{"formula": "nitrogen dangling bond with two Si neighbours and one Ga neighbour plus an added H atom, near the interface of Si3N4 grown on the polar faces of GaN", "case": "1.4 Å into amorphous Si3N4 from interface 1 (Ga face, (0001), of GaN)", "xc": "HSE06", "remark": "one site in one model; a lower structure may be missing; not checked against measurements", "hydrogen binding energy relative to the interstitial 1.8 Å inside amorphous Si3N4, with the Fermi level at the middle of the GaN band gap (positive if bound) [eV]": -0.32, "energy gained by binding H, relative to interstitial H 1.8 Å into a-Si3N4, for EF at the GaN conduction-band edge [eV]": -0.32}